Task: estimate the HSE06 hybrid DFT result for a neutral N vacancy (site 2 of 3) in HfTi5C3N3 (P4mm) (48-atom cell, from the pure elements) (remark: doubtful: it includes the strain energy of another functional's geometry).
Answer: E<sub>form</sub> 2.66 eV